First-principles data

We ran TASK on O vacancy with 2 added H atoms near the amorphous Al2O3/amorphous InGa3Zn2O8 interface (4.9 Å into the amorphous InGa3Zn2O8 from interface 1) (remark: one site in one model; shallow levels aren't counted; the passivant doesn't stay bonded at the defect; a nearby site is lower; a lower state of another sort isn't counted; includes a wider rearrangement of the stack) and found that its preferred charge state for a Fermi level at the valence band top of amorphous InGa3Zn2O8 is 4 e and its stable charge state with the Fermi level at the conduction band minimum of a-InGa3Zn2O8 is 2 e. When an O vacancy near the interface of amorphous HfO2 on amorphous InGa3Zn2O8 (6.3 Å into the amorphous InGa3Zn2O8 from interface 1, at a site bonded to 2 Ga + 1 In) is calculated with DFT-r2SCAN (remark: one site in one model; shallow levels aren't counted; a nearby site is lower; a lower state of another sort isn't counted; a lower structure may be missing), the preferred charge state for a Fermi level at the valence band top of amorphous InGa3Zn2O8 is 2 e and the stable charge state with the Fermi level at the conduction band minimum of a-InGa3Zn2O8 is 0.00 e.